DFT results

[PW91] Rb2Cu2Ti2PN3 in Fmm2: volume = 19.1 Å³/atom
[SevenNet-l3i5+D3(BJ) (machine-learned potential)] ordered Na0.5Li0.5Ta0.5Nb0.5O3 in R3: bulk modulus = 108 GPa
[HSEsol] In6CrO12 in R-3: calculated smallest direct gap = 1.831 eV
[PBEsol] PbMg3S2Se2 in Cmmm: density = 4.929 g/cm³, mean distance to the nearest neighbour = 2.681 Å, lattice constant a = 7.877 Å, lattice constant b = 10.93 Å, lattice constant c = 3.930 Å, mean distance from the Pb site to its 4 nearest neighbours = 2.891 Å
[SevenNet-l3i5 (machine-learned potential)] Ge7Sn in P3m1, -1.5% biaxial strain in the (0001) plane: volume = 24.7 Å³/atom
[MACE-MPA-0 (machine-learned potential)] In2GaAs3 in P3m1, on the lattice of In2GaSb3: bulk modulus = 21 GPa
[PBE+D3(BJ)] ordered Sn0.8Ge0.2Se2 in P-3m1: lattice constant a = 3.793 Å, lattice constant c = 29.83 Å, density = 5.973 g/cm³, mean distance to the nearest neighbour = 2.698 Å
[PBEsol] Ge2SiN4 in I-42d, -2% biaxial strain in the (001) plane: strain normal to the (001) plane = 2.288 %
[PW91] Ag2BiPO6 in R3, +1.2% uniaxial strain along [0001] (remark: doubtful): density of states within about 0.2 eV of the Fermi level = 0.163 states/eV per atom
[PBEsol] Sc2Ga3AlN6 in P3m1: electron effective mass = 0.42 m_e
[PBEsol] CuGaW2O8 in P2, +3% biaxial strain in the (001) plane: longest distance from W to its first shell of neighbours = 2.058 Å, strain normal to the (001) plane = -2.325 %
[PBE] In2GaN3 in Cm: formation energy = -0.07 eV/atom
[Tersoff (force field)] CSi3 in P3m1, +1% uniaxial strain along [0001], other dimensions held (remark: without LO-TO splitting): highest zone-center phonon = 841 cm-1
[MACE-MPA-0 (machine-learned potential)] Fe3Ni5Zn2 in P4/mmm (remark: without LO-TO splitting): highest zone-center phonon = 236 cm-1
[PBEsol] ordered Cd0.5Hg0.5Ac2Ge in R-3m: volume = 29.9 Å³/atom
[PBE] ordered CdS0.25Se0.25Te0.5 in Pm: electron effective mass = 0.07 m_e
[PBEsol] ordered InAs0.5P0.5 in P-4m2, +1.2% biaxial strain in the (001) plane: volume = 27.0 Å³/atom
[r2SCAN] Mg5ZnSe6 in Cmmm: hole mass (harmonic mean over directions) = 0.513 m_e
[PBE] InScAl2N4 in Pm: electron effective mass = 0.25 m_e
[PBEsol] In4Ga3AlN8 in P-4: lattice constant a = 4.729 Å, lattice constant c = 9.416 Å, density = 6.368 g/cm³, mean distance to the nearest neighbour = 1.992 Å, shortest distance from In to its first shell of neighbours = 2.137 Å, longest distance from In to its first shell of neighbours = 2.151 Å
[SevenNet-0 (machine-learned potential)] Heusler MnNi2Ge in Fm-3m, at 2.5 GPa: volume = 12.0 Å³/atom
[r2SCAN] Sn2Ga2S5 in P-3m1: density of states within about 0.2 eV of the Fermi level = 0.166 states/eV per atom
[PBE] Pb4SSe2Te in Cm: volume = 31.1 Å³/atom
[PBE] ordered YIn0.5Ga0.5O3 in P-6m2: volume = 13.6 Å³/atom